{"compound": "Ga1 N1", "system": "Ca_Ga–S_N pair, net spin 1 μB at charge +1 and 0 μB at charge 0", "method": "DD-r²SCAN", "remark": "such values missed their lab check", "relaxation energy (charge +1, from the geometry of charge 0) [eV]": 0.53, "Huang Rhys factor (charge +1, from the geometry of charge 0)": 14, "effective phonon energy (charge +1, along the +1/0 configuration coordinate) [meV]": 31, "relaxation energy (charge 0, from the geometry of charge +1) [eV]": 0.67, "Huang Rhys factor (charge 0, from the geometry of charge +1)": 17, "effective phonon energy (charge 0, along the +1/0 configuration coordinate) [meV]": 35}
{"compound": "β-Si3N4", "space_group": "P63/m", "system": "P_Si–P_Si pair, net spin 0 μB at charge +2 and 1 μB at charge +1", "method": "hybrid DFT (HSE06)", "remark": "one charge is never the lowest (negative U); the pair isn't bound at some charges; such values missed their lab check", "relaxation energy (charge +2, from the geometry of charge +1) [eV]": 2.06, "Huang Rhys factor (charge +2, from the geometry of charge +1)": 31, "effective phonon energy (charge +2, along the +2/+1 configuration coordinate) [meV]": 62, "relaxation energy (charge +1, from the geometry of charge +2) [eV]": 1.10, "Huang Rhys factor (charge +1, from the geometry of charge +2)": 21, "effective phonon energy (charge +1, along the +2/+1 configuration coordinate) [meV]": 47}